Calculated properties

* O-vacancy defect in low-density a-InGaZnO4 (5.24 g cm⁻³), 168-atom cell, configuration 6: HSE06 (relaxed in HSE06) (remark: a learned potential made the glass; not checked against measurements; corrected for the glass's own relaxation) long-range migration barrier from the deepest site (charge +2) 1.85 eV
* neutral H atom interacting with a neutral Ne atom in vacuum, lowest-energy state found, with respect to the isolated atoms: scalar-relativistic LDA (remark: not checked against measurements) interaction energy (1.2 Å apart) 1.540 eV, interaction energy (1.3 Å apart) 1.101 eV, interaction energy (1.4 Å apart) 0.776 eV, interaction energy (1.5 Å apart) 0.538 eV, interaction energy (1.6 Å apart) 0.365 eV, interaction energy (1.8 Å apart) 0.153 eV
* OH-terminated α-Al2O3(0001) with a bridging OH density of 15.3 nm⁻², ordered monolayer of the silanetriol C11H26O4Si (O-H* + R-Si(OH)3 → O-Si(OH)2R* + H2O, R = 11-hydroxyundecyl), Γ = 5.11 molecules nm⁻², 1/cell: rev-vdW-DF2 (remark: this kind of calculation missed its lab check; the silanes aren't cross-linked) monolayer thickness (from the uncoated surface's top atom to the molecules', not counting H) 16.8 Å
* TiO2 (anatase, 8 f.u.) with 1 of the Ti sites occupied by Be and 1 of the O sites vacant, most stable of the configurations tested, unstressed, P1 space group: r2SCAN+rVV10 (remark: not checked against measurements) shortest lattice constant 3.714 Å, middle lattice constant 3.794 Å, longest lattice constant 9.562 Å, volume per formula unit 33.65 Å³, largest displacement from an ideal site 1.26 Å
* t-phase (P42/nmc) Hf0.5Zr0.5O2 with Gd and Si dopants on 6.25% and 3.12% of the cation sites and compensating vacancies on 1.56% of the O sublattice, cell and ions relaxed to zero stress, single Zr15Hf14Gd2SiO63 SQS cell: PBEsol (remark: not checked against measurements; 4f levels left out) theoretical band gap (counting any defect levels) 4.10 eV
* cubic In2O3, P_O, μ_tot(q = +4) = 1 μB, μ_tot(q = +3) = 0 μB: r2SCAN (remark: it has rearranged away from the named sites; one charge is never the lowest (negative U); such values missed their lab check) relaxation energy (charge +4, from the geometry of charge +3) 0.79 eV, Huang Rhys factor (charge +4, from the geometry of charge +3) 40, effective phonon energy (charge +4, along the +4/+3 configuration coordinate) 16 meV, relaxation energy (charge +3, from the geometry of charge +4) 0.64 eV, Huang Rhys factor (charge +3, from the geometry of charge +4) 29, effective phonon energy (charge +3, along the +4/+3 configuration coordinate) 16 meV
* bond-breaking step that turns adsorbed CH3CH2CH2CH2 into adsorbed CH3CH2CH2CH plus hydrogen adatom on N/Ti-terminated TiN(100): optB88-vdW//rev-vdW-DF2 (remark: the same calculation in rev-vdW-DF2 missed its lab check) activation barrier from the adsorbed reactant 2.05 eV
* AlH(hfac) adsorbed on Ru(0001), hfac: hexafluoroacetylacetonate: rev-vdW-DF2 longest O-C bond length within the adsorbate 1.44 Å, longest C-C bond length within the adsorbate 1.52 Å, longest C-F bond length within the adsorbate 1.37 Å
* dissociation step MoO(NH)Cl(ad) → MoOCl(ad) + NH(ad) on β-Mo2N(001) with mixed Mo/N termination: harmonic transition-state theory on optB88-vdW//rev-vdW-DF2 (remark: the same calculation in rev-vdW-DF2 missed its lab check on barriers) log10 of the forward rate constant in s⁻¹ (200 °C) 4.2, log10 of the forward rate constant in s⁻¹ (300 °C) 5.7, log10 of the forward rate constant in s⁻¹ (400 °C) 6.7, log10 of the backward rate constant in s⁻¹ (300 °C, per site at unit coverages) 2.0
* Si substituted for Co at the Σ3 (112)[1-10] STGB in cubic fluorite-type CoSi2, 1.04 nm² per antisite atom: PBEsol (remark: not checked against measurements; the fracture surfaces are metastable) Rice-Wang change in the work of separation per antisite atom (negative if embrittling) (antisite atom at its most stable site on either fracture surface) -1.51 eV
* HfN in Fm-3m, cobalt diffusion by exchange with a vacancy, replacing nitrogen, with a nitrogen-site vacancy as its partner: optB86b-vdW on r2SCAN geometries (remark: not checked against measurements) solute-vacancy binding energy (positive if they attract) 0.08 eV
* neutral Na atom interacting with a neutral Co atom in vacuum, lowest-energy state found, with respect to the isolated atoms: scalar-relativistic LDA (remark: not checked against measurements) interaction energy (0.45 Å apart) 794.4 eV, interaction energy (0.5 Å apart) 575.2 eV, interaction energy (0.6 Å apart) 323.5 eV, interaction energy (0.7 Å apart) 195.7 eV, interaction energy (0.8 Å apart) 121.8 eV, interaction energy (0.9 Å apart) 74.75 eV